Simulation summary

Task: estimate the r2SCAN+rVV10 result for the etch step (*Si)(*SiH)SiCl2 + HCl(g) → (*SiH)SiCl3 + *SiH (HCl breaking the Si-Si back bond; once the site has reacted with 1 HCl) on H-terminated Si(110) (one H per surface Si atom) (1.25 nm² surface cell).
Answer: Si-Cl distance at the transition state (a bond that the reaction forms) 3.23 Å, Si-H distance at the transition state (a bond that the reaction forms) 2.50 Å, Cl-H distance at the transition state (a bond that the reaction breaks) 1.33 Å and Si-Si distance at the transition state (a bond that the reaction breaks) 4.26 Å